Computed values

mercury molybdenum telluride HgMo2Te4 (space group No. 164) by HSE06 -> calculated band-gap energy 1.45 eV